Computed values

pair of neutral S and Au atoms in vacuum, lowest-lying state found, central collision (b = 0), energy in the centre-of-mass frame
functional: scalar-relativistic MP2
remark: not checked against measurements
minimum internuclear distance at a collision energy of 1000 eV: 0.599 Å

pair of neutral Zn and Te atoms in vacuum, lowest-lying state found, central collision (b = 0), energy in the centre-of-mass frame
functional: scalar-relativistic ωB97M-V
remark: not checked against measurements
minimum internuclear distance at a collision energy of 1000 eV: 0.640 Å
minimum internuclear distance at a collision energy of 3000 eV: 0.4589 Å

pair of neutral P and Pt atoms in vacuum, lowest-lying state found, central collision (b = 0), energy in the centre-of-mass frame
functional: scalar-relativistic r²SCAN
remark: not checked against measurements; lacks spin-orbit coupling, which matters here
minimum internuclear distance at a collision energy of 1 eV: 1.612 Å
minimum internuclear distance at a collision energy of 3 eV: 1.561 Å
minimum internuclear distance at a collision energy of 10 eV: 1.445 Å
minimum internuclear distance at a collision energy of 30 eV: 1.275 Å
minimum internuclear distance at a collision energy of 100 eV: 1.042 Å

pair of neutral Co and Rb atoms in vacuum, lowest-lying state found, central collision (b = 0), energy in the centre-of-mass frame
functional: scalar-relativistic LDA
remark: not checked against measurements
minimum internuclear distance at a collision energy of 1 eV: 1.752 Å
minimum internuclear distance at a collision energy of 3 eV: 1.628 Å
minimum internuclear distance at a collision energy of 10 eV: 1.444 Å
minimum internuclear distance at a collision energy of 30 eV: 1.242 Å
minimum internuclear distance at a collision energy of 100 eV: 1.002 Å
minimum internuclear distance at a collision energy of 300 eV: 0.797 Å

pair of neutral Co and Pb atoms in vacuum, lowest-lying state found, central collision (b = 0), energy in the centre-of-mass frame
functional: scalar-relativistic MP2
remark: not checked against measurements; lacks spin-orbit coupling, which matters here
minimum internuclear distance at a collision energy of 100 eV: 1.144 Å

pair of neutral Ne and W atoms in vacuum, lowest-lying state found, central collision (b = 0), energy in the centre-of-mass frame
functional: scalar-relativistic PBE0
remark: not checked against measurements; lacks spin-orbit coupling, which matters here
minimum internuclear distance at a collision energy of 1 eV: 2.163 Å
minimum internuclear distance at a collision energy of 3 eV: 1.781 Å
minimum internuclear distance at a collision energy of 10 eV: 1.474 Å
minimum internuclear distance at a collision energy of 30 eV: 1.225 Å
minimum internuclear distance at a collision energy of 100 eV: 0.942 Å
minimum internuclear distance at a collision energy of 300 eV: 0.718 Å

pair of neutral O and Se atoms in vacuum, lowest-lying state found, central collision (b = 0), energy in the centre-of-mass frame
functional: scalar-relativistic Hartree-Fock
remark: not checked against measurements
minimum internuclear distance at a collision energy of 1 eV: 1.363 Å
minimum internuclear distance at a collision energy of 3 eV: 1.302 Å
minimum internuclear distance at a collision energy of 10 eV: 1.184 Å
minimum internuclear distance at a collision energy of 30 eV: 1.033 Å
minimum internuclear distance at a collision energy of 100 eV: 0.830 Å
minimum internuclear distance at a collision energy of 300 eV: 0.616 Å

pair of neutral Br and Zr atoms in vacuum, lowest-lying state found, central collision (b = 0), energy in the centre-of-mass frame
functional: scalar-relativistic LDA
remark: not checked against measurements
minimum internuclear distance at a collision energy of 1 eV: 1.808 Å
minimum internuclear distance at a collision energy of 3 eV: 1.750 Å
minimum internuclear distance at a collision energy of 10 eV: 1.616 Å
minimum internuclear distance at a collision energy of 30 eV: 1.417 Å
minimum internuclear distance at a collision energy of 100 eV: 1.138 Å
minimum internuclear distance at a collision energy of 300 eV: 0.874 Å

pair of neutral Ti and Ag atoms in vacuum, lowest-lying state found, central collision (b = 0), energy in the centre-of-mass frame
functional: scalar-relativistic Hartree-Fock
remark: not checked against measurements
minimum internuclear distance at a collision energy of 1000 eV: 0.600 Å
minimum internuclear distance at a collision energy of 3000 eV: 0.413 Å

pair of neutral Sn and Os atoms in vacuum, lowest-lying state found, central collision (b = 0), energy in the centre-of-mass frame
functional: scalar-relativistic r²SCAN
remark: not checked against measurements
minimum internuclear distance at a collision energy of 300 eV: 0.995 Å
minimum internuclear distance at a collision energy of 1000 eV: 0.748 Å
minimum internuclear distance at a collision energy of 3000 eV: 0.551 Å

pair of neutral Ti and Hg atoms in vacuum, lowest-lying state found, central collision (b = 0), energy in the centre-of-mass frame
functional: scalar-relativistic Hartree-Fock
remark: not checked against measurements
minimum internuclear distance at a collision energy of 3000 eV: 0.4598 Å

pair of neutral C and Xe atoms in vacuum, lowest-lying state found, central collision (b = 0), energy in the centre-of-mass frame
functional: scalar-relativistic ωB97M-V
remark: not checked against measurements
minimum internuclear distance at a collision energy of 1 eV: 1.935 Å
minimum internuclear distance at a collision energy of 3 eV: 1.710 Å
minimum internuclear distance at a collision energy of 10 eV: 1.447 Å
minimum internuclear distance at a collision energy of 30 eV: 1.202 Å
minimum internuclear distance at a collision energy of 100 eV: 0.920 Å
minimum internuclear distance at a collision energy of 300 eV: 0.662 Å

pair of neutral B and Mg atoms in vacuum, lowest-lying state found, central collision (b = 0), energy in the centre-of-mass frame
functional: scalar-relativistic MP2
remark: not checked against measurements
minimum internuclear distance at a collision energy of 1000 eV: 0.2474 Å
minimum internuclear distance at a collision energy of 3000 eV: 0.133 Å

an isolated pair of neutral Ru and Pd atoms, lowest electronic state found, head-on collision, by centre-of-mass energy
functional: scalar-relativistic ωB97M-V
remark: not checked against measurements
minimum internuclear distance at a collision energy of 1000 eV: 0.693 Å
minimum internuclear distance at a collision energy of 3000 eV: 0.4945 Å

pair of neutral Ti and Ru atoms in vacuum, lowest-lying state found, central collision (b = 0), energy in the centre-of-mass frame
functional: scalar-relativistic Hartree-Fock
remark: not checked against measurements
minimum internuclear distance at a collision energy of 10 eV: 1.455 Å
minimum internuclear distance at a collision energy of 30 eV: 1.241 Å
minimum internuclear distance at a collision energy of 100 eV: 1.006 Å
minimum internuclear distance at a collision energy of 300 eV: 0.800 Å
minimum internuclear distance at a collision energy of 1000 eV: 0.588 Å
minimum internuclear distance at a collision energy of 3000 eV: 0.4048 Å

pair of neutral V and Kr atoms in vacuum, lowest-lying state found, central collision (b = 0), energy in the centre-of-mass frame
functional: scalar-relativistic r²SCAN
remark: not checked against measurements
minimum internuclear distance at a collision energy of 1000 eV: 0.558 Å
minimum internuclear distance at a collision energy of 3000 eV: 0.3872 Å